First-principles data

- C_O defect near the interface between amorphous HfO₂ and the amorphous InGaZn₄O₇ beneath it, z = 6.2 Å into amorphous InGaZn₄O₇, with z = 0 at interface 1: r2SCAN (remark: one site in one model; shallow levels aren't counted; includes a wider rearrangement of the stack) stable defect charge from VBM to CBM of amorphous InGaZn₄O₇ 6 e
- In on Al's site near the interface of amorphous Al2O3 on amorphous InGaZn4O7, 0.3 Å into the amorphous Al2O3 from interface 2, at a site bonded to 4 O: r2SCAN (remark: one site in one model; shallow levels aren't counted) stable defect charge from VBM to CBM of amorphous InGaZn₄O₇ 0.00 e